First-principles data

DFT-r2SCAN predicts that a (112) slab of Ba$_{4}$Sr$_{4}$Ca$_{4}$H$_{5}$F$_{19}$ (space group #5) has a γ$_{surf}$ of 0.61 J m-2.

RPBE gives a (10$\bar{1}$0) slab of EuCo$_{5}$ (space group #191) an adsorption energy of intact N$_{2}$ (RPBE) of -0.94 eV.

DFT-r2SCAN predicts that BaMg$_{2}$Pt$_{3}$ (space group #191) has a theoretical density of 10.60 g cm⁻³, a decomposition energy (negative if stable) of 98 meV/atom, a cohesive energy of 4.56 eV/atom and a density of states at the Fermi energy of 0.38 per eV per atom.

r2SCAN+rVV10 predicts that CsTaSb$_{2}$ (space group #140) has a theoretical density of 6.06 g cm⁻³, a cohesive energy of 3.61 eV/atom and a density of states at the Fermi energy of 0.125 per eV per atom.

DFT-PBEsol gives a (210) slab of Sr$_{3}$NTe (space group #221) a vacuum work function of 2.59 eV.

DFT-r2SCAN predicts that Ba$_{2}$SrMgSi$_{2}$O$_{8}$ (space group #164) has an electronic part of the relative permittivity at the r²SCAN level of 3.21.

derived from HSE06, and from the study of a defect (r2SCAN, against HSE06's band edges) predicts that interstitial hydrogen ($\mathrm{H_{i}}$) in BaTm$_{2}$O$_{4}$ (space group #63) (remark: 4f levels left out) has a ΔE$_{f}$(H⁺) for E$_{F}$ at the donor level of hydrogen of 1.43 eV.

DFT-r2SCAN predicts that the (0001) surface of Ni2Tl2Ga (space group P-3m1) (no spin) has a γ$_{surf}$ of 0.34 J m-2.

HSE06 with spin-orbit coupling gives HgZn4Te3Se2 (space group P1) a calculated electronic band gap of 1.47 eV.

DFT-PBEsol gives monoclinic celsian BaAl$_{2}$Si$_{2}$O$_{8}$ a calculated electronic band gap of 4.81 eV.

DFT-r2SCAN predicts that Ir$_{10}$Cu$_{4}$Au$_{16}$Be$_{10}$Al$_{5}$ (space group #87) has a ΔE$_{f}$ of -0.43 eV/atom.

DFT-r2SCAN predicts that ThZr$_{2}$N (space group #65) has a mean atomic volume of 20.6 A^3/atom.

DFT-HSE06 gives CsBa$_{2}$Ta$_{3}$O$_{10}$ (space group #123) a calculated electronic band gap of 3.41 eV.

DFT-r2SCAN predicts that Heusler ScPd2In (space group Fm-3m) has a net magnetization of 0.00 μB/atom.

DFT-r2SCAN gives Ag$_{3}$Al$_{2}$O$_{4}$ (space group #164) a mean atomic volume of 11.7 A^3/atom.

r2SCAN+D3 predicts that Cs$_{3}$O (space group #193) has a mean atomic volume of 61.8 A^3/atom.

r2SCAN+rVV10 gives K2ScCuP2 (space group P-4m2) a mean atomic volume of 23.0 A^3/atom.

DFT-HSE06 gives Li2MgHfZrN4 (space group P3m1) a calculated direct band gap of 2.16 eV and a calculated SOC-corrected band gap of 1.09 eV.

HSE06+D3 gives Cs$_{4}$Zn$_{3}$As$_{2}$S$_{2}$ (space group #66) a calculated electronic band gap of 2.36 eV.

HSEsol predicts that Ca7Ag16CdTe16 (space group P-3m1) has a calculated SOC-corrected band gap of 0.34 eV, a theoretical density of 6.53 g cm⁻³ and a decomposition energy (negative if stable) of 13 meV/atom.

r2SCAN+rVV10 predicts that famatinite InGa$_{3}$As$_{4}$ has a mean atomic volume of 23.8 A^3/atom.

DFT-r2SCAN predicts that TaOsIr$_{2}$ (space group #123) has a root-mean-square Fermi speed ⟨v_F²⟩^(1/2) of 6.18 10⁵ m/s, an a-axis plasma frequency of 5.65 eV, an ω$_{p}$,b of 5.65 eV and a plasma frequency along the c axis of 6.70 eV.

DFT-r2SCAN gives a (01$\bar{1}$2) slab of BaPbScTaO$_{6}$ (space group #160) a γ$_{surf}$ of 1.13 J m-2.

DFT-r2SCAN predicts that the (110) surface of Sr3Al2F12 (space group Ia-3d) has a γ$_{surf}$ of 0.53 J m-2.

DFT-r2SCAN gives MoReIr$_{2}$ (space group #63) an average energy of a set of vacancies of 3.37 eV.

band alignment in G0W0 (on r2SCAN's bands) predicts that a (0001) slab of Mg$_{2}$HfO$_{4}$ (space group #166) (remark: from the mean of two faces 1.9 eV apart) has an E$_{vac}$ − E$_{VBM}$ (G0W0, lowest-energy surface) of 7.95 eV and a one-shot GW electron affinity at the most stable facet of 1.46 eV.

r2SCAN+rVV10 predicts that Na$_{4}$W$_{5}$S$_{20}$ (space group #1) has a decomposition energy (negative if stable) of 50 meV/atom.

r2SCAN+rVV10 gives Mg$_{2}$GeSiN$_{4}$ (space group #7) a mean atomic volume of 11.1 A^3/atom.

r2SCAN+U predicts that Mg7GeV15O31(OH) (space group P1) has a calculated electronic band gap of 1.17 eV.

r2SCAN+U predicts that Cu(IO3)2 (space group P21) has a G of 21 GPa and a Young's modulus E of 53 GPa.

r2SCAN+rVV10 gives HgPtO$_{2}$ (space group #194) a net magnetization of 0.00 μB/atom.

DFT-r2SCAN predicts that LaZr4(CN2)2N5 (space group R3m) has a theoretical density of 5.09 g cm⁻³, a decomposition energy (negative if stable) of 66 meV/atom and a cohesive energy of 6.64 eV/atom.